{"compound": "CdZn6Te7", "space_group": "R3m", "method": "DFT-PBEsol", "volume [Å³ per atom]": 29}
{"compound": "L12 CrNi3", "method": "rVV10", "volume [Å³ per atom]": 11}
{"compound": "MoAl", "space_group": "P63/mmc", "method": "optB88-vdW", "volume [Å³ per atom]": 16}
{"compound": "CaMn2O8", "space_group": "P-3m1", "method": "r2SCAN+D3(BJ)", "volume [Å³ per atom]": 14}
{"compound": "TaNbCo4B4", "space_group": "Cmmm", "method": "DFT-r2SCAN", "volume [Å³ per atom]": 10}
{"compound": "Zr3N2", "space_group": "R-3m", "system": "uniaxial strain ε = -2.4% along [1-100]", "method": "HSEsol", "volume [Å³ per atom]": 14}
{"compound": "RbNa2H2F", "space_group": "I4/mmm", "method": "rSCAN", "volume [Å³ per atom]": 18}
{"compound": "TiRhAg2", "space_group": "I4/mmm", "system": "under 1.5 GPa pressure", "method": "OFR2", "volume [Å³ per atom]": 15}